- gallium zinc oxide (amorphous, 1 Ga per 2 Zn), Zn atom (bonded to 4 O; 2.75 Å from the defect) at interstitial H (charge -1; as H on metal; nearest metals Zn at 1.7 Å, Ga at 1.7 Å, Ga at 2.7 Å, Zn at 2.8 Å and Zn at 3.1 Å): LAK on r2SCAN geometries (remark: such values missed their lab check; a learned potential made the glass; usually not the lowest form at this charge) ⁶⁷Zn NMR quadrupolar coupling parameter C_Q -20.1 MHz
- gallium zinc oxide (amorphous, 1 Ga per 1 Zn), Zn atom (bonded to 4 O at 1.91 to 2.31 Å), defect-free, quenched sample 3: r2SCAN with semicore states (remark: such values missed their lab check; a learned potential made the glass) ⁶⁷Zn NMR quadrupolar coupling parameter C_Q 37.2 MHz
- amorphous InGaZnO4 of low density (5.24 g/cm³), Zn atom (bonded to 4 O; 3.74 Å from the defect) at an O vacancy with one H 2.3 Å away (charge +1; as H on metal; the missing O was bonded to 1 In, 1 Ga and 1 Zn; the metals nearest to the vacant site are In at 2.1 Å, Zn at 2.4 Å, Ga at 3.3 Å, In at 3.5 Å and Zn at 3.7 Å): HSE06 on r2SCAN geometries (remark: such values missed their lab check; a learned potential made the glass; includes a lasting rearrangement of the glass; the sign means little, as η is near 1) ⁶⁷Zn NMR quadrupolar coupling parameter C_Q -18.7 MHz
- a-InGaZnO (In:Ga:Zn = 2:1:2), Zn atom (bonded to 4 O; 3.02 Å from the defect) at interstitial H (charge -1; as a hydroxyl; nearest metals In at 2.7 Å, Zn at 2.7 Å, Zn at 2.7 Å, Ga at 2.9 Å and Zn at 3.0 Å): HSE06 on r2SCAN geometries (remark: such values missed their lab check; a learned potential made the glass; metals trap two of the electrons, and in HSE06 such forms are almost never as stable as charge +1; includes a lasting rearrangement of the glass) ⁶⁷Zn NMR quadrupolar coupling parameter C_Q 21.6 MHz
- indium zinc oxide (amorphous, 1 In per 5 Zn), Zn atom (neighbours O at 1.89 and 1.89 Å; H at 1.60 Å; nearest metal Zn at 2.81 Å; 1.6 Å from the defect) at an O vacancy holding two H (charge 0; as two H on metals; the missing O was bonded to 2 In and 2 Zn; nearest metals Zn at 1.9 Å, In at 2.2 Å, In at 2.5 Å, Zn at 2.7 Å and Zn at 3.6 Å): HSE06 on r2SCAN geometries (remark: such values missed their lab check; a learned potential made the glass) ⁶⁷Zn NMR quadrupolar coupling parameter C_Q 55.5 MHz, electric field gradient asymmetry parameter 0.31
- a-InGaZnO (In:Ga:Zn = 2:1:3), Zn atom (bonded to 4 O at 1.96 to 2.04 Å), defect-free, quenched sample 4: r2SCAN with semicore states (remark: such values missed their lab check; a learned potential made the glass) ⁶⁷Zn NMR quadrupolar coupling parameter C_Q 17.5 MHz
- gallium zinc oxide (amorphous, 1 Ga per 5 Zn), Zn atom (bonded to 4 O; to 5 O without the defect; 2.00 Å from the defect) at an O vacancy with one H 2.3 Å away (charge -1; as H on metal; the missing O was bonded to 1 Ga and 3 Zn; the metals nearest to the vacant site are Zn at 1.3 Å, Ga at 1.5 Å, Zn at 2.0 Å, Zn at 2.4 Å and Zn at 3.5 Å): HSE06 on r2SCAN geometries (remark: such values missed their lab check; a learned potential made the glass; metals trap two of the electrons, and in HSE06 such forms are almost never as stable as charge +1) ⁶⁷Zn NMR quadrupolar coupling parameter C_Q -37.6 MHz
- a-InGaZnO (In:Ga:Zn = 1:1:4), Zn atom (bonded to 4 O at 1.96 to 2.10 Å), defect-free, quenched sample 6: LAK on r2SCAN geometries (remark: such values missed their lab check; a learned potential made the glass) ⁶⁷Zn NMR quadrupolar coupling parameter C_Q 18.0 MHz
- a-InGaZnO (In:Ga:Zn = 1:4:1), Zn atom (bonded to 5 O; 3.24 Å from the defect) at interstitial H (charge -1; as a hydroxyl; nearest metals Ga at 2.4 Å, Zn at 2.5 Å, Ga at 2.8 Å, In at 2.8 Å and Zn at 3.0 Å): LAK on r2SCAN geometries (remark: such values missed their lab check; a learned potential made the glass; metals trap two of the electrons, and in HSE06 such forms are almost never as stable as charge +1) ⁶⁷Zn NMR quadrupolar coupling parameter C_Q 28.4 MHz
- amorphous In-Zn oxide (In:Zn = 1:2), Zn atom (bonded to 4 O; 3.76 Å from the defect) at an O vacancy with one H 2.9 Å away (charge -1; as H on metal; the missing O was bonded to 4 Zn; the metals nearest to the vacant site are Zn at 1.5 Å, Zn at 1.6 Å, Zn at 1.8 Å, Zn at 2.3 Å and Zn at 3.2 Å): LAK on r2SCAN geometries (remark: such values missed their lab check; a learned potential made the glass; it may ionize in a larger cell; metals trap two of the electrons, and in HSE06 such forms are almost never as stable as charge +1) ⁶⁷Zn NMR quadrupolar coupling parameter C_Q 13.5 MHz
- a-InGaZnO (In:Ga:Zn = 4:1:1), Zn atom (bonded to 4 O; 3.52 Å from the defect) at an O vacancy with one H 4.0 Å away (charge -1; as H on metal; the missing O was bonded to 4 In; the metals nearest to the vacant site are In at 1.7 Å, In at 1.9 Å, In at 2.0 Å, Zn at 3.7 Å and Ga at 3.8 Å): r²SCAN (remark: such values missed their lab check; a learned potential made the glass; metals trap two of the electrons, and in HSE06 such forms are almost never as stable as charge +1; the sign means little, as η is near 1) ⁶⁷Zn NMR quadrupolar coupling parameter C_Q -13.5 MHz, electric field gradient asymmetry parameter 0.98
- amorphous In-Ga-Zn oxide (In:Ga:Zn = 5:1:6), Zn atom (bonded to 5 O; 3.96 Å from the defect) at an O vacancy (charge +2; the missing O was bonded to 2 In and 2 Zn; nearest metals In at 2.2 Å, Zn at 2.5 Å, Zn at 2.5 Å, Zn at 2.9 Å and Zn at 3.2 Å): HSE06 on r2SCAN geometries (remark: such values missed their lab check; a learned potential made the glass; includes a lasting rearrangement of the glass) ⁶⁷Zn NMR quadrupolar coupling parameter C_Q -8.7 MHz
- gallium zinc oxide (amorphous, 2 Ga per 1 Zn), Zn atom (bonded to 5 O at 1.99 to 2.20 Å), defect-free, quenched sample 5: r2SCAN with semicore states (remark: such values missed their lab check; a learned potential made the glass) ⁶⁷Zn NMR quadrupolar coupling parameter C_Q -12.7 MHz
- a-InGaZnO (In:Ga:Zn = 3:2:1), Zn atom (bonded to 5 O at 1.99 to 2.21 Å), defect-free, quenched sample 8: LAK on r2SCAN geometries (remark: such values missed their lab check; a learned potential made the glass) ⁶⁷Zn NMR quadrupolar coupling parameter C_Q 11.1 MHz
- indium zinc oxide (amorphous, 1 In per 1 Zn), Zn atom (bonded to 4 O; 3.02 Å from the defect) at an O vacancy holding one H (charge -1; as H on metal; the missing O was bonded to 1 In and 2 Zn; nearest metals Zn at 1.7 Å, Zn at 1.9 Å, In at 2.1 Å, Zn at 3.3 Å and Zn at 3.5 Å): LAK on r2SCAN geometries (remark: such values missed their lab check; a learned potential made the glass; it may ionize in a larger cell; metals trap two of the electrons, and in HSE06 such forms are almost never as stable as charge +1) ⁶⁷Zn NMR quadrupolar coupling parameter C_Q 26.4 MHz
- a-InGaZnO (In:Ga:Zn = 3:1:2), Zn atom (bonded to 4 O; 2.29 Å from the defect) at an O vacancy with one H 3.3 Å away (charge -1; as H on metal; the missing O was bonded to 3 In and 1 Zn; the metals nearest to the vacant site are In at 1.7 Å, In at 2.1 Å, In at 2.5 Å, In at 2.7 Å and Zn at 3.7 Å): HSE06 on r2SCAN geometries (remark: such values missed their lab check; a learned potential made the glass; it may ionize in a larger cell; metals trap two of the electrons, and in HSE06 such forms are almost never as stable as charge +1) ⁶⁷Zn NMR quadrupolar coupling parameter C_Q -23.2 MHz
- a-InGaZnO (In:Ga:Zn = 3:1:1), Zn atom (with a share of the trapped electrons; neighbours O at 2.07, 2.18, 2.26 and 2.38 Å; nearest metal In at 2.68 Å; 5.28 Å from the defect) at interstitial H (charge -1; as a hydroxyl; nearest metals In at 2.3 Å, Zn at 2.3 Å, Zn at 2.6 Å, In at 2.7 Å and In at 2.8 Å): HSE06 on r2SCAN geometries (remark: such values missed their lab check; a learned potential made the glass; it may ionize in a larger cell; metals trap two of the electrons, and in HSE06 such forms are almost never as stable as charge +1) ⁶⁷Zn NMR quadrupolar coupling parameter C_Q -14.4 MHz, electric field gradient asymmetry parameter 0.70
- amorphous In-Zn oxide (In:Zn = 1:3), Zn atom (neighbours O at 1.99, 2.01 and 2.06 Å; H at 1.56 Å; nearest metal Zn at 2.88 Å; 1.56 Å from the defect) at interstitial H (charge -1; as H on metal; nearest metals Zn at 1.6 Å, Zn at 2.4 Å, Zn at 2.4 Å, Zn at 2.7 Å and Zn at 3.2 Å): LAK on r2SCAN geometries (remark: such values missed their lab check; a learned potential made the glass; usually not the lowest form at this charge; includes a lasting rearrangement of the glass) ⁶⁷Zn NMR quadrupolar coupling parameter C_Q -26.8 MHz, electric field gradient asymmetry parameter 0.73
- a-InGaZnO (In:Ga:Zn = 1:3:2), Zn atom (bonded to 4 O and 1 H; to 4 O without the defect; 2.08 Å from the defect) at an O vacancy with one H 3.6 Å away (charge -1; as H on metal; the missing O was bonded to 1 Ga and 3 Zn; the metals nearest to the vacant site are Zn at 1.2 Å, Ga at 1.6 Å, Zn at 2.4 Å, Ga at 3.0 Å and Ga at 3.5 Å): r²SCAN (remark: such values missed their lab check; a learned potential made the glass; metals trap two of the electrons, and in HSE06 such forms are almost never as stable as charge +1) ⁶⁷Zn NMR quadrupolar coupling parameter C_Q 27.6 MHz, electric field gradient asymmetry parameter 0.18
- gallium zinc oxide (amorphous, 5 Ga per 1 Zn), Zn atom (with a share of the trapped electrons; neighbours O at 2.05, 2.08 and 2.13 Å; nearest metal Ga at 2.60 Å; 1.84 Å from the defect) at an O vacancy (charge 0; the missing O was bonded to 2 Ga and 1 Zn; nearest metals Ga at 1.3 Å, Zn at 1.8 Å, Ga at 2.4 Å, Ga at 2.9 Å and Zn at 3.5 Å): HSE06 on r2SCAN geometries (remark: such values missed their lab check; a learned potential made the glass) ⁶⁷Zn NMR quadrupolar coupling parameter C_Q 18.0 MHz, electric field gradient asymmetry parameter 0.46
- indium zinc oxide (amorphous, 2 In per 1 Zn), Zn atom (bonded to 4 O; 3.77 Å from the defect) at an O vacancy holding one H (charge +1; as H on metal; the missing O was bonded to 4 In; nearest metals In at 2.1 Å, In at 2.2 Å, In at 2.4 Å, In at 2.8 Å and Zn at 3.7 Å): HSE06 on r2SCAN geometries (remark: such values missed their lab check; a learned potential made the glass; the structure isn't a minimum in HSE06) ⁶⁷Zn NMR quadrupolar coupling parameter C_Q 18.6 MHz
- amorphous In-Ga-Zn oxide (In:Ga:Zn = 1:1:2), Zn atom (bonded to 3 O and 1 H; to 4 O without the defect; 1.87 Å from the defect) at an O vacancy holding one H (charge +1; as H on metal; the missing O was bonded to 2 Ga and 1 Zn; nearest metals Ga at 1.7 Å, Zn at 2.1 Å, Ga at 2.4 Å, Zn at 3.5 Å and Zn at 3.6 Å): HSE06 on r2SCAN geometries (remark: such values missed their lab check; a learned potential made the glass) ⁶⁷Zn NMR quadrupolar coupling parameter C_Q 22.3 MHz
- a-InGaZnO (In:Ga:Zn = 1:3:6), Zn atom (neighbours O at 1.91, 1.99, 2.00 and 2.07 Å; nearest metal Ga at 2.96 Å; 2.43 Å from the defect) at interstitial H (charge +1; as a hydroxyl; nearest metals Zn at 2.3 Å, Zn at 2.4 Å, Zn at 2.5 Å, Zn at 2.6 Å and In at 2.8 Å): r²SCAN (remark: such values missed their lab check; a learned potential made the glass; includes a lasting rearrangement of the glass) ⁶⁷Zn NMR quadrupolar coupling parameter C_Q 15.5 MHz, electric field gradient asymmetry parameter 0.36
- a-InGaZnO (In:Ga:Zn = 4:2:3), Zn atom (bonded to 4 O; 3.64 Å from the defect) at an O vacancy (charge 0; the missing O was bonded to 1 In, 1 Ga and 1 Zn; nearest metals Ga at 1.7 Å, Zn at 1.9 Å, In at 2.4 Å, Zn at 3.0 Å and Zn at 3.5 Å): HSE06 on r2SCAN geometries (remark: such values missed their lab check; a learned potential made the glass) ⁶⁷Zn NMR quadrupolar coupling parameter C_Q 27.0 MHz
- a-InGaZnO (In:Ga:Zn = 5:1:3), Zn atom (bonded to 5 O; 3.31 Å from the defect) at an O vacancy holding one H (charge -1; as H on metal; the missing O was bonded to 1 In, 1 Ga and 1 Zn; nearest metals Zn at 1.5 Å, In at 2.1 Å, Ga at 2.5 Å, Zn at 3.3 Å and Zn at 3.4 Å): LAK on r2SCAN geometries (remark: such values missed their lab check; a learned potential made the glass; it may ionize in a larger cell; metals trap two of the electrons, and in HSE06 such forms are almost never as stable as charge +1) ⁶⁷Zn NMR quadrupolar coupling parameter C_Q 18.6 MHz